When NbSiSb (P4/nmm, no. 129) is calculated with DFT-PBEsol, the formation energy per atom is -0.5 eV atom⁻¹.
When Ac2SeSH2 (C2/m, no. 12) is calculated with DFT-PBEsol, the V/N is 20 Å3/atom.
We ran DFT-HSE06 on Sc substituting for Mo in CaMoO4 (C2/c) (1 in 4) and found that its lattice parameter a is 5.298 angstrom, its c-axis lattice parameter is 11.46 angstrom, its mean dopant-site bond length (CN = 4) is 2.006 angstrom and its change in average atomic volume is 2.167 %.
When AlGaAu2Ca (P4/nmm, no. 129) is calculated with DFT-PBEsol, the electronic density of states near the Fermi level (within about 0.2 eV) is 0.431 states/eV per atom, the G_Hill is 21.08 GPa, the Hill Young's modulus EH is 58.59 GPa, the C11 is 110.4 GPa, the C12 is 64.02 GPa and the C13 is 83.64 GPa.
When a (001) surface slab of PdV (with a thickness of about 12 Å) is calculated with DFT-r2SCAN, the electronic density of states near the Fermi level (within about 0.2 eV) is 1.226 states/eV per atom.
We ran DFT-HSE06 on an In_{Zn} center in NiZnLaGe2 (I-4m2, no. 119) (sublattice concentration 1/5) and found that its electronic density of states near the Fermi level (within about 0.4 eV) is 0.195 states/eV per atom.
We ran DFT-r2SCAN on VHf4N4(100) (I4/m, no. 87) (film thickness 3.4 Å) and found that its work function φ is 2.7 eV.
When a neutral Ni vacancy in sigma-Ni2P2O7 (P21/c) (44-atom cell) is calculated with r2SCAN+rVV10 (remark: not the ground state), the total spin magnetic moment of the cell is 15.92 Bohr magnetons and the max. atomic spin moment ms is 1.922 Bohr magnetons.
We ran PET-OMAD-S (machine-learned potential) on MoTa3(010) (P2_1/m, no. 11) (film thickness 6.9 Å) and found that its surface energy per unit area is 2.7 J m-2.
When Cl substituting for O (next to 2 Ir) in Y2Ir2O7 (Fd-3m) (1 in 28) is calculated with TM (remark: doubtful: it includes the strain energy of another functional's geometry), the energy of substitution is 2.6 eV.
When a Ge_{Al} center (site 3 of 3) in AlScN2 (C2/m, no. 12) (sublattice concentration 1/8) is calculated with DFT-HSE06 (remark: doubtful: it includes the strain energy of another functional's geometry), the energy of substitution is 4.3 eV.
We ran DFT-PBEsol on BeSrSbH(11-20) (P3m1, no. 156) (film thickness 16.8 Å) and found that its surface energy per unit area is 0.8 J m-2.